DFT results

With PBEsol + Boltzmann transport with a constant relaxation time, we obtain for Pd₂In (space group Pnma, no. 62) (crystal structure from r2SCAN, cell edges b, a, c in order of increasing length) (remark: the same calculation in r2SCAN missed its lab check on Hall coefficients for a constant mean free path; the mean Hall coefficient's sign depends on the scattering that is assumed; so anisotropic that a polycrystal's value can lie far from the mean) a weak-field ordinary Hall coefficient at 295 K with the magnetic field along the a axis of 0.792 ×10⁻¹⁰ m³/C, a weak-field ordinary Hall coefficient at 295 K with the magnetic field along the b axis of -1.53 ×10⁻¹⁰ m³/C, a RH (ordinary, B → 0, B ∥ c, T = 295 K, negative if electron-like) of 1.92 ×10⁻¹⁰ m³/C and a 295 K ordinary Hall coeff. (low field, avg. over directions, − for electrons, + for holes) of 0.394 ×10⁻¹⁰ m³/C.
Calculations on LiRh₃ (space group Imm2, no. 44) (r2SCAN cell and atomic positions, with b > c > a) with r²SCAN with spin–orbit coupling + Boltzmann transport with a constant mean free path (remark: the same calculation in r2SCAN missed its lab check; so anisotropic that a polycrystal's value can lie far from the mean) yield a weak-field ordinary Hall coefficient at 295 K with the magnetic field along the a axis of 0.635 ×10⁻¹⁰ m³/C, a weak-field ordinary Hall coefficient at 295 K with the magnetic field along the b axis of 0.733 ×10⁻¹⁰ m³/C, a RH (ordinary, B → 0, B ∥ c, T = 295 K, negative if electron-like) of 1.34 ×10⁻¹⁰ m³/C and a 295 K ordinary Hall coeff. (low field, avg. over directions, − for electrons, + for holes) of 0.901 ×10⁻¹⁰ m³/C.
Calculations on Ba₃Al₅ (space group P6₃/mmc, no. 194) (crystal structure from r2SCAN) with r²SCAN + Boltzmann transport with a constant mean free path (remark: this method missed its lab check; the mean Hall coefficient's sign depends on the scattering that is assumed) yield a weak-field ordinary Hall coefficient at 295 K with the magnetic field along the a axis of 5.25 ×10⁻¹⁰ m³/C, a RH (ordinary, B → 0, B ∥ c, T = 295 K, negative if electron-like) of -0.688 ×10⁻¹⁰ m³/C and a 295 K ordinary Hall coeff. (low field, avg. over directions, − for electrons, + for holes) of 3.27 ×10⁻¹⁰ m³/C.
With PBEsol + Boltzmann transport with a constant relaxation time, we obtain for Y₃Os₈B₆ (space group Fmmm, no. 69) (r2SCAN-optimized geometry with lattice parameters a < b < c) (remark: the same calculation in r2SCAN missed its lab check on Hall coefficients for a constant mean free path) a weak-field ordinary Hall coefficient at 295 K with the magnetic field along the a axis of 4.27 ×10⁻¹⁰ m³/C, a weak-field ordinary Hall coefficient at 295 K with the magnetic field along the b axis of 6.73 ×10⁻¹⁰ m³/C, a RH (ordinary, B → 0, B ∥ c, T = 295 K, negative if electron-like) of -1.99 ×10⁻¹⁰ m³/C and a 295 K ordinary Hall coeff. (low field, avg. over directions, − for electrons, + for holes) of 3.00 ×10⁻¹⁰ m³/C.
Calculations on YIrSi (space group Pnma, no. 62) (crystal structure from r2SCAN, cell edges b, a, c in order of increasing length) with PBEsol + Boltzmann transport with a constant relaxation time (remark: the same calculation in r2SCAN missed its lab check on Hall coefficients for a constant mean free path; the mean Hall coefficient's sign depends on the scattering that is assumed) yield a weak-field ordinary Hall coefficient at 295 K with the magnetic field along the a axis of 1.80 ×10⁻¹⁰ m³/C, a weak-field ordinary Hall coefficient at 295 K with the magnetic field along the b axis of 0.842 ×10⁻¹⁰ m³/C, a RH (ordinary, B → 0, B ∥ c, T = 295 K, negative if electron-like) of -2.57 ×10⁻¹⁰ m³/C and a 295 K ordinary Hall coeff. (low field, avg. over directions, − for electrons, + for holes) of 0.025 ×10⁻¹⁰ m³/C.
Calculations on Na2CdPb (space group F-43m) (r2SCAN structure) with r²SCAN + Boltzmann transport with a constant relaxation time (remark: this method missed its lab check on Hall coefficients for a constant mean free path) yield an ordinary RH (295 K, B → 0) of -54.0 ×10⁻¹⁰ m³/C.
Calculations on WC-type niobium(III) nitride (space group P6̄m2, no. 187) with r²SCAN + Boltzmann transport with electron-phonon scattering (remark: this method missed its lab check on Hall coefficients for a constant mean free path) yield a weak-field ordinary Hall coefficient at 295 K with the magnetic field along the a axis of 129 ×10⁻¹⁰ m³/C, a RH (ordinary, B → 0, B ∥ c, T = 295 K, negative if electron-like) of 95.2 ×10⁻¹⁰ m³/C, a 295 K ordinary Hall coeff. (low field, avg. over directions, − for electrons, + for holes) of 118 ×10⁻¹⁰ m³/C and a phonon-limited μH at 295 K (from directional averages) of 290 cm²/(V s).
With LAK + Boltzmann transport with a constant mean free path, we obtain for HfPdGe (space group P2₁/m, no. 11) (crystal structure from r2SCAN, cell edges b, a, c in order of increasing length) (remark: the same calculation in r2SCAN missed its lab check; so anisotropic that a polycrystal's value can lie far from the mean) a 295 K ordinary Hall coeff. (low field, avg. over directions, − for electrons, + for holes) of 10.2 ×10⁻¹⁰ m³/C.
Calculations on MAX-phase Ti₂AlN (crystal structure from r2SCAN) with HSE06 + Boltzmann transport with a constant mean free path (remark: the same calculation in r2SCAN missed its lab check) yield a weak-field ordinary Hall coefficient at 295 K with the magnetic field along the a axis of -0.241 ×10⁻¹⁰ m³/C, a RH (ordinary, B → 0, B ∥ c, T = 295 K, negative if electron-like) of -2.93 ×10⁻¹⁰ m³/C and a 295 K ordinary Hall coeff. (low field, avg. over directions, − for electrons, + for holes) of -1.14 ×10⁻¹⁰ m³/C.
With LAK + Boltzmann transport with a constant relaxation time, we obtain for yttrium tritelluride (space group Cmcm, no. 63) (r2SCAN cell and atomic positions, with b > c > a) (remark: the same calculation in r2SCAN missed its lab check on Hall coefficients for a constant mean free path; without dispersion, so weakly bound layers or chains may lie too far apart; so anisotropic that a polycrystal's value can lie far from the mean; numerically unsure, as it hardly conducts in one direction) a weak-field ordinary Hall coefficient at 295 K with the magnetic field along the a axis of -7.02 ×10⁻¹⁰ m³/C, a weak-field ordinary Hall coefficient at 295 K with the magnetic field along the b axis of 0.653 ×10⁻¹⁰ m³/C, a RH (ordinary, B → 0, B ∥ c, T = 295 K, negative if electron-like) of -9.33 ×10⁻¹⁰ m³/C and a 295 K ordinary Hall coeff. (low field, avg. over directions, − for electrons, + for holes) of -5.23 ×10⁻¹⁰ m³/C.
With r²SCAN + Boltzmann transport with a constant relaxation time, we obtain for Sc₃GaC (space group Pm3̄m, no. 221) (crystal structure from r2SCAN) (remark: this method missed its lab check on Hall coefficients for a constant mean free path; its Fermi surface is small, so slight doping could change this greatly) an ordinary RH (295 K, B → 0) of -221 ×10⁻¹⁰ m³/C.
With r²SCAN with spin–orbit coupling + Boltzmann transport with a constant mean free path, we obtain for Hf₂Ag (space group I4/mmm, no. 139) (crystal structure from r2SCAN) (remark: the same calculation in r2SCAN missed its lab check) a weak-field ordinary Hall coefficient at 295 K with the magnetic field along the a axis of 6.03 ×10⁻¹⁰ m³/C, a RH (ordinary, B → 0, B ∥ c, T = 295 K, negative if electron-like) of 3.06 ×10⁻¹⁰ m³/C and a 295 K ordinary Hall coeff. (low field, avg. over directions, − for electrons, + for holes) of 5.04 ×10⁻¹⁰ m³/C.
Calculations on Heusler YAu₂In (space group Fm3̄m, no. 225) with PBEsol + Boltzmann transport with electron-phonon scattering (remark: the same calculation in r2SCAN missed its lab check on Hall coefficients for a constant mean free path; the phonons aren't converged) yield an ordinary RH (295 K, B → 0) of 0.384 ×10⁻¹⁰ m³/C and a Hall mobility limited by electron-phonon scattering at T = 295 K of 2.0 cm²/(V s).
Calculations on SrAuCd (space group Pnma, no. 62) (crystal structure from r2SCAN, cell edges b, a, c in order of increasing length) with HSE06 + Boltzmann transport with a constant relaxation time (remark: the same calculation in r2SCAN missed its lab check on Hall coefficients for a constant mean free path) yield a weak-field ordinary Hall coefficient at 295 K with the magnetic field along the a axis of 5.00 ×10⁻¹⁰ m³/C, a weak-field ordinary Hall coefficient at 295 K with the magnetic field along the b axis of -2.92 ×10⁻¹⁰ m³/C, a RH (ordinary, B → 0, B ∥ c, T = 295 K, negative if electron-like) of 0.545 ×10⁻¹⁰ m³/C and a 295 K ordinary Hall coeff. (low field, avg. over directions, − for electrons, + for holes) of 0.875 ×10⁻¹⁰ m³/C.
With r²SCAN with spin–orbit coupling + Boltzmann transport with a constant relaxation time, we obtain for LaNiGa (space group P2₁/c, no. 14) (r2SCAN-optimized geometry with lattice parameters a < b < c) (remark: the same calculation in r2SCAN missed its lab check on Hall coefficients for a constant mean free path) a 295 K ordinary Hall coeff. (low field, avg. over directions, − for electrons, + for holes) of 0.312 ×10⁻¹⁰ m³/C.
Calculations on rhombohedral B₁₃C₂ (crystal structure from r2SCAN) with HSE06 + Boltzmann transport with a constant mean free path (remark: the same calculation in r2SCAN missed its lab check) yield a weak-field ordinary Hall coefficient at 295 K with the magnetic field along the a axis of 1.14 ×10⁻¹⁰ m³/C, a RH (ordinary, B → 0, B ∥ c, T = 295 K, negative if electron-like) of 1.53 ×10⁻¹⁰ m³/C and a 295 K ordinary Hall coeff. (low field, avg. over directions, − for electrons, + for holes) of 1.27 ×10⁻¹⁰ m³/C.
Calculations on AgMo₆Te₆ (space group C2/m, no. 12) (r2SCAN-relaxed structure, b < c < a) with LAK + Boltzmann transport with a constant mean free path (remark: the same calculation in r2SCAN missed its lab check; without dispersion, so weakly bound layers or chains may lie too far apart; the mean Hall coefficient's sign depends on the scattering that is assumed; so anisotropic that a polycrystal's value can lie far from the mean) yield a 295 K ordinary Hall coeff. (low field, avg. over directions, − for electrons, + for holes) of 6.02 ×10⁻¹⁰ m³/C.
With r²SCAN + Boltzmann transport with a constant mean free path, we obtain for CaNiGe (space group P4/nmm, no. 129) (crystal structure from r2SCAN) (remark: this method missed its lab check; so anisotropic that a polycrystal's value can lie far from the mean) a weak-field ordinary Hall coefficient at 295 K with the magnetic field along the a axis of 1.44 ×10⁻¹⁰ m³/C, a RH (ordinary, B → 0, B ∥ c, T = 295 K, negative if electron-like) of 1.49 ×10⁻¹⁰ m³/C and a 295 K ordinary Hall coeff. (low field, avg. over directions, − for electrons, + for holes) of 1.46 ×10⁻¹⁰ m³/C.
With r²SCAN with spin–orbit coupling + Boltzmann transport with a constant relaxation time, we obtain for ZrSi2-type hafnium digermanide (crystal structure from r2SCAN, cell edges c, a, b in order of increasing length) (remark: the same calculation in r2SCAN missed its lab check on Hall coefficients for a constant mean free path; so anisotropic that a polycrystal's value can lie far from the mean) a weak-field ordinary Hall coefficient at 295 K with the magnetic field along the a axis of -22.5 ×10⁻¹⁰ m³/C, a weak-field ordinary Hall coefficient at 295 K with the magnetic field along the b axis of -4.78 ×10⁻¹⁰ m³/C, a RH (ordinary, B → 0, B ∥ c, T = 295 K, negative if electron-like) of -25.7 ×10⁻¹⁰ m³/C and a 295 K ordinary Hall coeff. (low field, avg. over directions, − for electrons, + for holes) of -17.7 ×10⁻¹⁰ m³/C.
With r²SCAN + Boltzmann transport with electron-phonon scattering, we obtain for SrAlSi (space group P-6m2) (remark: this method missed its lab check on Hall coefficients for a constant mean free path; the functionals disagree on the Hall coefficient's sign) a weak-field ordinary Hall coefficient at 295 K with the magnetic field along the a axis of 2.25 ×10⁻¹⁰ m³/C, a RH (ordinary, B → 0, B ∥ c, T = 295 K, negative if electron-like) of -2.11 ×10⁻¹⁰ m³/C, a 295 K ordinary Hall coeff. (low field, avg. over directions, − for electrons, + for holes) of 0.795 ×10⁻¹⁰ m³/C and a phonon-limited μH at 295 K (from directional averages) of 1.6 cm²/(V s).
Calculations on SrHgPb (space group P6₃mc, no. 186) (crystal structure from r2SCAN) with r²SCAN with spin–orbit coupling + Boltzmann transport with a constant relaxation time (remark: the same calculation in r2SCAN missed its lab check on Hall coefficients for a constant mean free path) yield a weak-field ordinary Hall coefficient at 295 K with the magnetic field along the a axis of -34.5 ×10⁻¹⁰ m³/C, a RH (ordinary, B → 0, B ∥ c, T = 295 K, negative if electron-like) of -71.8 ×10⁻¹⁰ m³/C and a 295 K ordinary Hall coeff. (low field, avg. over directions, − for electrons, + for holes) of -46.9 ×10⁻¹⁰ m³/C.
Calculations on Ni5Ge3 (space group C2/c) (r2SCAN structure, axes c < b < a) with LAK + Boltzmann transport with a constant mean free path (remark: the same calculation in r2SCAN missed its lab check) yield a 295 K ordinary Hall coeff. (low field, avg. over directions, − for electrons, + for holes) of 0.615 ×10⁻¹⁰ m³/C.
With LAK + Boltzmann transport with a constant relaxation time, we obtain for KAu4In2 (space group I4/mcm) (r2SCAN structure) (remark: the same calculation in r2SCAN missed its lab check on Hall coefficients for a constant mean free path; so anisotropic that a polycrystal's value can lie far from the mean) a weak-field ordinary Hall coefficient at 295 K with the magnetic field along the a axis of -1.08 ×10⁻¹⁰ m³/C, a RH (ordinary, B → 0, B ∥ c, T = 295 K, negative if electron-like) of 10.6 ×10⁻¹⁰ m³/C and a 295 K ordinary Hall coeff. (low field, avg. over directions, − for electrons, + for holes) of 2.80 ×10⁻¹⁰ m³/C.
With r²SCAN + Boltzmann transport with a constant mean free path, we obtain for L12 Pd3Sn (space group Pm-3m) (r2SCAN structure) (remark: this method missed its lab check) an ordinary RH (295 K, B → 0) of 45.7 ×10⁻¹⁰ m³/C.
Calculations on Zr₇P₄ (space group C2/m, no. 12) (r2SCAN-relaxed structure, b < c < a) with HSE06 + Boltzmann transport with a constant relaxation time (remark: the same calculation in r2SCAN missed its lab check on Hall coefficients for a constant mean free path; the mean Hall coefficient's sign depends on the scattering that is assumed; so anisotropic that a polycrystal's value can lie far from the mean) yield a 295 K ordinary Hall coeff. (low field, avg. over directions, − for electrons, + for holes) of 4.71 ×10⁻¹⁰ m³/C.
Calculations on Heusler Cu2TiIn (space group Fm-3m) (r2SCAN structure) with HSE06 + Boltzmann transport with a constant mean free path (remark: the same calculation in r2SCAN missed its lab check) yield an ordinary RH (295 K, B → 0) of -2.14 ×10⁻¹⁰ m³/C.
With r²SCAN + Boltzmann transport with a constant mean free path, we obtain for Y₂CH₂ (space group P3̄m1, no. 164) (crystal structure from r2SCAN) (remark: this method missed its lab check; the mean Hall coefficient's sign depends on the scattering that is assumed) a weak-field ordinary Hall coefficient at 295 K with the magnetic field along the a axis of -57.0 ×10⁻¹⁰ m³/C, a RH (ordinary, B → 0, B ∥ c, T = 295 K, negative if electron-like) of -37.5 ×10⁻¹⁰ m³/C and a 295 K ordinary Hall coeff. (low field, avg. over directions, − for electrons, + for holes) of -50.5 ×10⁻¹⁰ m³/C.
With LAK + Boltzmann transport with a constant mean free path, we obtain for BaAg₂As₂ (space group I4/mmm, no. 139) (crystal structure from r2SCAN) (remark: the same calculation in r2SCAN missed its lab check; the mean Hall coefficient's sign depends on the scattering that is assumed) a weak-field ordinary Hall coefficient at 295 K with the magnetic field along the a axis of -8.46 ×10⁻¹⁰ m³/C, a RH (ordinary, B → 0, B ∥ c, T = 295 K, negative if electron-like) of -6.63 ×10⁻¹⁰ m³/C and a 295 K ordinary Hall coeff. (low field, avg. over directions, − for electrons, + for holes) of -7.85 ×10⁻¹⁰ m³/C.
With HSE06 + Boltzmann transport with a constant mean free path, we obtain for Hf₅Ir₃ (space group P6₃/mcm, no. 193) (crystal structure from r2SCAN) (remark: the same calculation in r2SCAN missed its lab check; so anisotropic that a polycrystal's value can lie far from the mean) a weak-field ordinary Hall coefficient at 295 K with the magnetic field along the a axis of -5.01 ×10⁻¹⁰ m³/C, a RH (ordinary, B → 0, B ∥ c, T = 295 K, negative if electron-like) of -11.7 ×10⁻¹⁰ m³/C and a 295 K ordinary Hall coeff. (low field, avg. over directions, − for electrons, + for holes) of -7.25 ×10⁻¹⁰ m³/C.
Calculations on MoNiP (space group P6̄2m, no. 189) (crystal structure from r2SCAN) with PBEsol + Boltzmann transport with a constant mean free path (remark: the same calculation in r2SCAN missed its lab check) yield a weak-field ordinary Hall coefficient at 295 K with the magnetic field along the a axis of -4.92 ×10⁻¹⁰ m³/C, a RH (ordinary, B → 0, B ∥ c, T = 295 K, negative if electron-like) of -5.90 ×10⁻¹⁰ m³/C and a 295 K ordinary Hall coeff. (low field, avg. over directions, − for electrons, + for holes) of -5.25 ×10⁻¹⁰ m³/C.
With PBEsol + Boltzmann transport with a constant mean free path, we obtain for Ti₂Ni₂In (space group P4₂/mnm, no. 136) (crystal structure from r2SCAN) (remark: the same calculation in r2SCAN missed its lab check; so anisotropic that a polycrystal's value can lie far from the mean) a weak-field ordinary Hall coefficient at 295 K with the magnetic field along the a axis of 4.17 ×10⁻¹⁰ m³/C, a RH (ordinary, B → 0, B ∥ c, T = 295 K, negative if electron-like) of 7.07 ×10⁻¹⁰ m³/C and a 295 K ordinary Hall coeff. (low field, avg. over directions, − for electrons, + for holes) of 5.14 ×10⁻¹⁰ m³/C.
Calculations on Bi3Se4 (space group R-3m) (r2SCAN structure) with HSE06 + Boltzmann transport with a constant relaxation time (remark: the same calculation in r2SCAN missed its lab check on Hall coefficients for a constant mean free path; without dispersion, so weakly bound layers or chains may lie too far apart; so anisotropic that a polycrystal's value can lie far from the mean) yield a weak-field ordinary Hall coefficient at 295 K with the magnetic field along the a axis of -18.6 ×10⁻¹⁰ m³/C, a RH (ordinary, B → 0, B ∥ c, T = 295 K, negative if electron-like) of 9.95 ×10⁻¹⁰ m³/C and a 295 K ordinary Hall coeff. (low field, avg. over directions, − for electrons, + for holes) of -9.08 ×10⁻¹⁰ m³/C.